DFT results

| Compound | Case | Theory | Remark | Energy relative to 0.5 perovskite SrTiO3 + 0.5 perovskite CaZrO3 [meV per formula unit] |
|---|---|---|---|---|
| perovskite SrTiO3/CaZrO3 (111) superlattice | alternating 2 and 2 cation planes, zero stress | LDA | not checked against measurements | 125.2 |